Computed values

compound; case; method; remark; mean out-of-plane polar cation-anion offset in the bulk [Å]
wurtzite-phase Al0.86Sc0.14N(0001) layer between two aluminum (111) contacts held at the same potential; sharp-interface monodomain model, 8 cation planes, ordered supercell with zigzag minority-cation chains, Al (fcc, Fm-3m) strained to the film's in-plane cell; r2SCAN+rVV10; not checked against measurements; 0.56
V(001)/P4mm-PbZr0.5Ti0.5O3(001)/V(001) junction in short circuit; 17 cation planes thick, ending in PbO, ordered alloy, bcc V strained to fit the film, single domain; r2SCAN+rVV10; not checked against measurements; 0.42
Rh(001)/P4mm-PbZr0.5Ti0.5O3(001)/Rh(001) junction in short circuit; 17 cation planes, (Zr,Ti)O2 outer planes, ordered alloy, electrodes of fcc Rh strained to the film lattice, abrupt interfaces and one polar domain; r2SCAN+rVV10; not checked against measurements; 0.42
short-circuited TiN(111)/wz-AlN(0001)/TiN(111) heterostructure with each electrode terminated by its Ti plane; 8 cation planes thick, rock-salt TiN strained to fit the film, abrupt single-domain model, with 1 N added for each outermost cation at its top interface, polarized away from the top interface; r2SCAN+rVV10; not checked against measurements; 0.59
short-circuited TaN(111)/Hf0.5Zr0.5O2(001)/TaN(111) capacitor with a polar Pca2_1 film and Ta-terminated electrodes; ordered-alloy film of 8 cation layers, rocksalt TaN strained to the film lattice, monodomain with sharp interfaces, P relative to cubic fluorite, 1/2 N added per outermost cation at the top interface, P directed toward the top electrode; r2SCAN+rVV10; "not checked against measurements; the film became distorted at an interface"; 0.29
(0001)-oriented wurtzite-type Al0.86B0.14N between N-terminated WN(0001) electrodes at zero bias; 8 cation layers thick, ordered alloy with zigzag minority-cation chains, NiAs-type WN strained to match the film, abrupt interfaces, single domain; r2SCAN+rVV10; not checked against measurements; 0.56
shorted capacitor of wurtzite Al0.67Sc0.33N (0001) on Ti-ended TiN(111) and under W(110); 8 cation planes thick, ordered alloy with zigzag chains of the rarer cation, rock-salt TiN and bcc W strained to fit the film, abrupt single-domain model, polarized toward the top interface; r2SCAN+rVV10; not checked against measurements; 0.50